Compound & Space group & Theory & Result \\
\hline
NaPdO6Br & P312 & DFT-LDA & c33 58.40 GPa; c44 22.84 GPa; Voigt-Reuss-Hill Poisson ratio ν_VRH 0.275; vL (polycrystal) 5.167 km/s; transverse acoustic velocity vT in polycrystalline form 2.878 km/s; Debye temperature from elastic wave velocities 420.5 K \\
BaSr3Hf4O12 & P4/mmm & DFT (PBEsol) & c33 369.2 GPa; c44 84.95 GPa; Voigt-Reuss-Hill Poisson ratio ν_VRH 0.249; vL (polycrystal) 6.363 km/s; transverse acoustic velocity vT in polycrystalline form 3.679 km/s; Debye temperature from elastic wave velocities 506.1 K \\
Nb2CrZn & P4/mmm & HSE06 hybrid DFT & c33 223.6 GPa; c44 52.53 GPa; Voigt-Reuss-Hill Poisson ratio ν_VRH 0.339; vL (polycrystal) 5.695 km/s; transverse acoustic velocity vT in polycrystalline form 2.810 km/s; Debye temperature from elastic wave velocities 377.7 K \\
Sc2GaSi2 & P4/mbm & DFT (PBEsol) & c33 183.8 GPa; c44 93.29 GPa; Voigt-Reuss-Hill Poisson ratio ν_VRH 0.226; vL (polycrystal) 6.743 km/s; transverse acoustic velocity vT in polycrystalline form 4.013 km/s; Debye temperature from elastic wave velocities 515.3 K \\
MgAg2Sn & P4/mmm & DFT (PBEsol) & c33 111.0 GPa; c44 24.26 GPa; Voigt-Reuss-Hill Poisson ratio ν_VRH 0.362; vL (polycrystal) 3.782 km/s; transverse acoustic velocity vT in polycrystalline form 1.758 km/s; Debye temperature from elastic wave velocities 221.3 K \\
V7Re & I4/mmm & DFT (PBEsol) & c33 335.1 GPa; c44 32.28 GPa; Voigt-Reuss-Hill Poisson ratio ν_VRH 0.398; vL (polycrystal) 5.769 km/s; transverse acoustic velocity vT in polycrystalline form 2.376 km/s; Debye temperature from elastic wave velocities 339.8 K \\
SrAcAlO4 & I4mm & DFT (PBEsol) & c33 216.8 GPa; c44 80.85 GPa; Voigt-Reuss-Hill Poisson ratio ν_VRH 0.279; vL (polycrystal) 5.900 km/s; transverse acoustic velocity vT in polycrystalline form 3.268 km/s; Debye temperature from elastic wave velocities 460.0 K \\
Ba2CoAuN & P4/mmm & HSE06 hybrid DFT & c33 245.0 GPa; c44 18.52 GPa; Voigt-Reuss-Hill Poisson ratio ν_VRH 0.291; vL (polycrystal) 3.700 km/s; transverse acoustic velocity vT in polycrystalline form 2.009 km/s; Debye temperature from elastic wave velocities 233.6 K \\
HfTiSb & P4/nmm & DFT (PBEsol) & c33 219.5 GPa; c44 18.31 GPa; Drude ħω_p (rms average over x, y and z) 3.513 eV; bare in-plane plasma frequency ωp,ab 3.973 eV; Drude plasma frequency for light polarized along c 2.338 eV; direction-averaged ρλ 16.83 10⁻¹⁶ Ω m² \\
LiBaTlSb2 & I-4m2 & DFT (PBEsol) & c33 67.67 GPa; c44 5.39 GPa; Voigt-Reuss-Hill Poisson ratio ν_VRH 0.365; vL (polycrystal) 2.733 km/s; transverse acoustic velocity vT in polycrystalline form 1.260 km/s; Debye temperature from elastic wave velocities 136.1 K \\
In2S2Te & I41md & DFT (PBEsol) & c33 30.16 GPa; c44 11.85 GPa; Voigt-Reuss-Hill Poisson ratio ν_VRH 0.235; vL (polycrystal) 2.612 km/s; transverse acoustic velocity vT in polycrystalline form 1.538 km/s; Debye temperature from elastic wave velocities 161.4 K \\
HfRuTiSi2 & I-4m2 & r2SCAN meta-GGA & c33 312.1 GPa; c44 69.23 GPa; Voigt-Reuss-Hill Poisson ratio ν_VRH 0.349; vL (polycrystal) 5.651 km/s; transverse acoustic velocity vT in polycrystalline form 2.719 km/s; Debye temperature from elastic wave velocities 363.1 K \\